Calculated properties

DFT-PBE run on InCuO [Cmme, #67] finished: electronic DOS in a window of about ±0.4 eV centered on the Fermi energy = 0.175 states/eV per atom
DFT-PBE run on NbMnB4 [Pmmm, #47] finished: electronic DOS in a window of about ±0.4 eV centered on the Fermi energy = 0.405 states/eV per atom, largest local spin magnetic moment μ_spin = 2.144 Bohr magnetons
DFT-PBEsol run on TiMoN2 [P-6m2, #187], P-6m2-type order, 6% pairs of dissimilar atoms finished: electronic DOS in a window of about ±0.4 eV centered on the Fermi energy = 0.467 states/eV per atom
DFT (LDA) run on TaW3S8 [Pmm2] finished: electronic DOS in a window of about ±0.4 eV centered on the Fermi energy = 0.215 states/eV per atom
r²SCAN+rVV10 run on Ru2WVO8 [Cmmm, #65] finished: electronic DOS in a window of about ±0.4 eV centered on the Fermi energy = 0.545 states/eV per atom
WC run on Hf3CN2 [Fmmm] finished: electronic DOS in a window of about ±0.4 eV centered on the Fermi energy = 0.225 states/eV per atom
DFT-PBE run on WCoAl10 [R-3, #148] (remark: doubtful) finished: electronic DOS in a window of about ±0.4 eV centered on the Fermi energy = 0.470 states/eV per atom
DFT-PBE run on tetragonal pentatantalum trisilicide, initialized in the I4/mcm phase finished: electronic DOS in a window of about ±0.4 eV centered on the Fermi energy = 0.366 states/eV per atom
DFT (LDA) run on V2WMoS8 [P-6m2], +1.5% biaxial strain in the (0001) plane, other dimensions held finished: electronic DOS in a window of about ±0.4 eV centered on the Fermi energy = 0.396 states/eV per atom, largest local spin magnetic moment μ_spin = 0.001 Bohr magnetons
DFT-PBEsol run on Fe3SbO7 [R3m] finished: electronic DOS in a window of about ±0.4 eV centered on the Fermi energy = 0.257 states/eV per atom, near-EF spin polarization = 0.62 %, largest local spin magnetic moment μ_spin = 4.128 Bohr magnetons
DFT-PBE run on neodymium iridate [Fd-3m, #227], under biaxial strain of +3% in the (001) plane (remark: doubtful: the average over energy may be far from the value at the Fermi level itself, and can even change the other way) finished: electronic DOS in a window of about ±0.4 eV centered on the Fermi energy = 0.926 states/eV per atom, near-EF spin polarization = 52.72 %
LAK run on CrTiCN [Cm], +1.2% uniaxial strain along [010] finished: electronic DOS in a window of about ±0.4 eV centered on the Fermi energy = 0.094 states/eV per atom, largest local spin magnetic moment μ_spin = 2.588 Bohr magnetons, E_strain = 2.159 meV per atom, stress along the uniaxial loading direction (positive for tension) = 5.730 GPa
DFT-PBE run on SnSi2 [P3m1, #156], under biaxial strain of -3.6% in the (0001) plane finished: electronic DOS in a window of about ±0.4 eV centered on the Fermi energy = 0.254 states/eV per atom, mean biaxial stress (tension positive) = -4.874 GPa
BLYP run on Ga6SbBi5 [Cm, #8], -1.5% uniaxial deformation along [010] (remark: doubtful) finished: electronic DOS in a window of about ±0.4 eV centered on the Fermi energy = 0.163 states/eV per atom, E_strain = 1.144 meV per atom
DFT-PBE run on ReNbMo2S8 [P-6m2, #187] finished: electronic DOS in a window of about ±0.4 eV centered on the Fermi energy = 0.391 states/eV per atom, near-EF spin polarization = 10.73 %, largest local spin magnetic moment μ_spin = 0.402 Bohr magnetons
r²SCAN+rVV10 run on B13N2 [R-3m], at 4 GPa finished: electronic DOS in a window of about ±0.4 eV centered on the Fermi energy = 0.177 states/eV per atom
DFT-PBEsol run on Ta3C2Si [P6_3/mmc, #194] finished: electronic DOS in a window of about ±0.4 eV centered on the Fermi energy = 0.439 states/eV per atom
DFT (LDA) run on ZrAl5C6 [C2/m, #12], +1.5% shear, axes [010] and [001] finished: electronic DOS in a window of about ±0.4 eV centered on the Fermi energy = 0.523 states/eV per atom
DFT-PBEsol run on TaNbC2 [Imma, #74] (remark: doubtful) finished: electronic DOS in a window of about ±0.4 eV centered on the Fermi energy = 0.332 states/eV per atom
DFT (LDA) run on CuO [P63/mmc] (remark: doubtful: it relaxed to a cell whose proportions differ from the given one's by over 8%) finished: electronic DOS in a window of about ±0.4 eV centered on the Fermi energy = 0.950 states/eV per atom
PBE+D3(BJ) run on In2SbBi [P4mm], +2.25% biaxial strain in the (001) plane (remark: doubtful) finished: electronic DOS in a window of about ±0.4 eV centered on the Fermi energy = 0.356 states/eV per atom
DFT-PBEsol run on Ag3Co3Sn2 [R3m, #160], spin-paired calculation finished: electronic DOS in a window of about ±0.4 eV centered on the Fermi energy = 1.044 states/eV per atom
DFT-PBE run on W2Nb2Se7Te [Pm, #6], under biaxial strain of +3% in the (001) plane, other dimensions fixed finished: electronic DOS in a window of about ±0.4 eV centered on the Fermi energy = 0.455 states/eV per atom
GFN1-xTB (tight binding) run on W2MoVS8 [Pmm2, #25], under biaxial strain of -2% in the (010) plane finished: electronic DOS in a window of about ±0.4 eV centered on the Fermi energy = 0.353 states/eV per atom, E_strain = 7.518 meV per atom, mean biaxial stress (tension positive) = -3.910 GPa